Computed values

According to r²SCAN, La4SnTe4 (space group C2/m) has a formation energy of -1.67 eV/atom.

According to PET-OMat-S (machine-learned potential), Ba2Mg6In (space group P-3m1) has a formation energy of -0.10 eV/atom.

According to WC, V2Pd3Pt3 (space group Fmmm) (remark: doubtful: it includes the strain energy of another functional's geometry) has a formation energy of -0.37 eV/atom.

According to optPBE-vdW, Ni5CuSb2 (space group R3m) (R3m order with 25% unlike pairs) (remark: doubtful: it includes the strain energy of another functional's geometry) has a formation energy of 0.02 eV/atom.